Simulation summary

At the r²SCAN+rVV10 level, WS2 monolayer/Os (0001) shows a unrelaxed work of separation of 1.359 J/m², a spacing of 2.352 Å, a work function of the contact of 5.454 eV and a change of vacuum level on adding the sheet of -0.944 eV.